DFT results

When Hf4CN2 [I-4m2] is calculated with PBEsol, the V/N is 13 Å³/atom.